zinc blende AlSb, -1.5% uniaxial strain along [001] | DFT (PBE) | elastic strain energy 1.185 meV per atom | uniaxial stress (+ tensile, − compressive) -0.819 GPa